First-principles data

| crystal | space group | method | net spin moment [μB per atom] |
|---|---|---|---|
| UTl2Cl4F2 | C2/m | r2SCAN+rVV10 | 0.00 |
| Mo2AmSi2C | P4/mmm | r2SCAN meta-GGA | 1.03 |
| KYbB4H16 | C2/c | r2SCAN meta-GGA | 0.00 |
| Ac4RhO7 | C2/m | r2SCAN meta-GGA | 0.08 |
| MnLiRbI4 | I-4 | r2SCAN+U+rVV10 | 0.00 |
| FeTi3V2P6O24 | R3 | r2SCAN+U | 0.28 |
| CrCuCaS3 | P2_1/m | r2SCAN meta-GGA | 0.00 |
| Zn2CuPt2CoTi2 | P-4m2 | r2SCAN meta-GGA | 0.00 |
| InAg5Cl12 | P-1 | r2SCAN+rVV10 | 0.22 |
| NaPb2MnCl8 | P2/m | r2SCAN+U+rVV10 | 0.33 |
| IrBiCaO6 | P-31c | r2SCAN meta-GGA | 0.00 |
| orthorhombic CrVO4 | Cmcm | r2SCAN+U | 0.00 |